First-principles data

Task: estimate the ωB97M-V//ωB97X-D3(BJ) result for the reactant complex of the gas-phase abstraction RuH2(PF3)4 + H → RuH(PF3)4 + H2 (doublet) (remark: not checked against measurements).
Answer: ΔH(298 K) relative to separated reactants -0.3 kJ/mol

Task: estimate the ωB97X-D3(BJ) result for the gas-phase protolysis TiCpCl3 + HI → TiCpCl2I + HCl.
Answer: molar activation entropy from infinitely separated reactants along the singlet reaction path at 1 bar and 298 K -164.0 J/(mol K) and zero-point vibrational energy contribution to the enthalpy of activation from separated reactants along the singlet path -1.6 kJ/mol

Q: What does HSE06 give for C on O's site next to Hf on Al's site in alpha-Al2O3 [R-3c] (charge 0, spin 1/2, about C1 symmetry, nucleus: O with 4 Al at 1.85 to 2.01 Å, 2.67 Å from the atom with the most spin)?
A: The ¹⁷O principal hyperfine coupling constant (smallest in magnitude) is -7.76 MHz, the ¹⁷O A-tensor eigenvalue of intermediate magnitude is -7.77 MHz, the ¹⁷O principal hyperfine coupling constant (largest in magnitude) is -22.9 MHz and the core correction A1c to the ¹⁷O Fermi-contact hyperfine coupling is 3.78 MHz.

Q: What does transition-state theory on RPBE with PBEsol's prefactor give for a single Al atom adsorbed at the B step edge (triangular microfacet) of Ru(0001) (remark: the same calculation in r2SCAN+rVV10 missed its lab check on barriers; the prefactor is assumed, and may be tenfold off)?
A: The exchange rate per path for step descent at 25 °C is 260 s⁻¹, the exchange rate per path for step descent at 100 °C is 28000 s⁻¹, the exchange rate per path for step descent at 250 °C is 6.1e+06 s⁻¹ and the exchange rate per path for step descent at 400 °C is 1.2e+08 s⁻¹.